First-principles data

compound, case, functional, remark, r_min at 1000 eV [angstrom], r_min at 3000 eV [angstrom]
an isolated pair of neutral O and Kr atoms, "lowest electronic state found, head-on collision, by centre-of-mass energy", scalar-relativistic Hartree-Fock, not checked against measurements, 0.4205, 0.2719